Task: estimate the PBE+D4 result for neutral antisite Mg on the Ga sublattice (next to 2 Ga, 6 In, 2 Lu and 2 Mg) in Ga3In3LuMg (P-4m2) (32-atom supercell, referenced to the pure elements) (remark: doubtful: it includes the strain energy of another functional's geometry).
Answer: defect formation enthalpy ΔH_f 0.0 eV

Q: What does r²SCAN give for a neutral O vacancy (3-fold site) in Ga3PO7 (R3m) (33-atom cell, from the pure elements)?
A: The defect formation enthalpy ΔH_f is 5.0 eV.

Task: estimate the DFT-LDA result for a neutral missing S atom in a sheet of S2W (36-site supercell, μ_S at the S-rich limit) (remark: doubtful: it includes the strain energy of another functional's geometry).
Answer: defect formation enthalpy ΔH_f 3.4 eV

Task: estimate the GGA-PBEsol result for a neutral missing Ge atom (site 2 of 7) in Ge7Si5 (P3m1) (48-site supercell, μ_Ge at the Ge-rich limit) (remark: doubtful).
Answer: defect formation enthalpy ΔH_f 2.8 eV

Task: estimate the GGA-PBEsol result for neutral antisite Sc on the In sublattice in ordered Sc0.6In0.4N (C2/m) (30-atom supercell, referenced to the pure elements) (remark: doubtful: it includes the strain energy of another functional's geometry).
Answer: defect formation enthalpy ΔH_f -4.6 eV

Task: estimate the PET-OMat-S (machine-learned potential) result for a neutral missing Cu atom in Cu4MgSn (F-43m) (24-atom supercell, referenced to the pure elements).
Answer: defect formation enthalpy ΔH_f 0.9 eV

Task: estimate the PBE+D3(BJ) result for a neutral missing Nb atom in MoNbS2Se2 (P-6m2) (24-atom supercell, referenced to the pure elements).
Answer: defect formation enthalpy ΔH_f 5.9 eV

Task: estimate the revPBE result for a neutral O interstitial in LaO6Sc2Y (R3) (30-atom supercell, referenced to the pure elements) (remark: doubtful: it includes the strain energy of another functional's geometry).
Answer: defect formation enthalpy ΔH_f 1.0 eV

Task: estimate the GGA-PBE result for neutral interstitial O in rock-salt HfN (Fm-3m) (32-site supercell, μ_N at the N-rich limit) (remark: doubtful).
Answer: defect formation enthalpy ΔH_f -0.3 eV

Q: What does GGA-PBE give for neutral antisite Ga on the P sublattice in CuAu-type In0.5Ga0.5P (32-atom supercell, referenced to the pure elements)?
A: The defect formation enthalpy ΔH_f is 2.2 eV.

Task: estimate the DFT-LDA result for a neutral missing Pb atom in O6Pb2SnTi (P4mm) (40-atom supercell, referenced to the pure elements) (remark: doubtful: it includes the strain energy of another functional's geometry).
Answer: defect formation enthalpy ΔH_f 4.6 eV

Task: estimate the PET-OMAD-S+D3(BJ) (machine-learned potential) result for a neutral Te vacancy (6-fold site) in rhombohedral Sb2Te3 (R-3m) (35-atom cell, Sb-rich).
Answer: defect formation enthalpy ΔH_f 1.5 eV

Q: What does GGA-PBE give for a neutral O interstitial in thortveitite-type O7Si2Y2 (33-atom supercell, referenced to the pure elements)?
A: The defect formation enthalpy ΔH_f is 1.5 eV.

Task: estimate the DFT-LDA result for a neutral Te interstitial in HfPtSe2Te2 (P3m1) (24-atom supercell, referenced to the pure elements) (remark: doubtful: it includes the strain energy of another functional's geometry).
Answer: defect formation enthalpy ΔH_f 1.5 eV

Task: estimate the MACE-MPA-0 (machine-learned potential) result for a neutral missing Sc atom in InN3Sc2 (P-3m1) (24-atom supercell under +3% (0001) biaxial strain ({111} of the parent cubic lattice), pure-element chemical potentials).
Answer: defect formation enthalpy ΔH_f 7.1 eV

Task: estimate the GGA-PBEsol result for a neutral missing O atom (site 4 of 4) in O2Si (P21) (36-site supercell, μ_O at the O-rich limit) (remark: doubtful).
Answer: defect formation enthalpy ΔH_f 5.2 eV

Q: What does GGA-PBEsol give for a neutral Li interstitial in CoV2O4 (Fd-3m) (28-atom cell, from the pure elements) (remark: doubtful)?
A: The defect formation enthalpy ΔH_f is 0.3 eV.

Task: estimate the GGA-PBE result for a neutral missing O atom (site 5 of 6) in GeMg4O8Si (Ima2) (28-atom supercell, referenced to the pure elements).
Answer: defect formation enthalpy ΔH_f 6.6 eV

Q: What does PET-MAD-S 1.6 (machine-learned potential) give for a neutral C-on-N antisite in TaNbCN (P3m1) (36-atom cell, from the pure elements)?
A: The defect formation enthalpy ΔH_f is 2.3 eV.

Task: estimate the MACE-MPA-0 (machine-learned potential) result for a neutral missing Au atom (site 1 of 4) in AgAu3 (R-3m) (32-site supercell, μ_Au at the Au-rich limit).
Answer: defect formation enthalpy ΔH_f 0.4 eV

Task: estimate the GGA-PBEsol result for a neutral Sn-on-Mg antisite in MgSn2O4 (Imma) (28-atom cell, from the pure elements) (remark: doubtful: it includes the strain energy of another functional's geometry).
Answer: defect formation enthalpy ΔH_f 3.8 eV

Q: What does r²SCAN give for neutral antisite Sb on the S sublattice in CoSSb (P213) (24-atom supercell, referenced to the pure elements)?
A: The defect formation enthalpy ΔH_f is 2.3 eV.

Task: estimate the MACE-MPA-0 (machine-learned potential) result for a neutral missing Mo atom in ordered Hf0.5Zr0.5Mo2 (F-43m) (24-atom supercell, referenced to the pure elements).
Answer: defect formation enthalpy ΔH_f 2.5 eV

Task: estimate the GGA-PBE result for a neutral S-on-Se antisite in CuAlSSe (Cm) (under -2.25% of biaxial strain in the (11-20) plane (on the ordered crystal's own axes), 36-atom cell, from the pure elements).
Answer: defect formation enthalpy ΔH_f -0.3 eV

Q: What does SevenNet-l3i5 (machine-learned potential) give for a neutral missing As atom in AlAsGaN (P3m1) (36-atom supercell, referenced to the pure elements)?
A: The defect formation enthalpy ΔH_f is -0.3 eV.

Q: What does GGA-PBE give for a neutral missing S atom in Hf2S (P63/mmc) (24-site supercell, μ_Hf at the Hf-rich limit)?
A: The defect formation enthalpy ΔH_f is 1.0 eV.

Q: What does optB88-vdW give for a neutral missing Sn atom (site 2 of 2) in Si2Sn (P3m1) (24-site supercell, μ_Si at the Si-rich limit) (remark: doubtful: it includes the strain energy of another functional's geometry)?
A: The defect formation enthalpy ΔH_f is 2.8 eV.

Q: What does DFT-LDA give for neutral antisite Mn on the Cr sublattice in Cr2MnO4 (I41md) (28-atom supercell, referenced to the pure elements) (remark: doubtful: it includes the strain energy of another functional's geometry)?
A: The defect formation enthalpy ΔH_f is 1.1 eV.

Task: estimate the GGA-PBE result for neutral interstitial Li in GeSi5Sn6 (P1) (24-atom supercell, referenced to the pure elements) (remark: doubtful: it includes the strain energy of another functional's geometry).
Answer: defect formation enthalpy ΔH_f -0.1 eV

Q: What does GGA-PBEsol give for neutral antisite Cu on the Se sublattice in BaCu2Se2 (I4/mmm) (25-atom supercell, referenced to the pure elements)?
A: The defect formation enthalpy ΔH_f is 3.1 eV.

Q: What does PET-OMat-S (machine-learned potential) give for a neutral missing Ti atom in Re2TaTi (Fm-3m) (32-atom supercell, referenced to the pure elements)?
A: The defect formation enthalpy ΔH_f is 5.4 eV.

Q: What does GGA-PBEsol give for neutral interstitial H in Ge2PbSi (P1) (32-atom supercell, referenced to the pure elements) (remark: doubtful: it includes the strain energy of another functional's geometry)?
A: The defect formation enthalpy ΔH_f is 1.0 eV.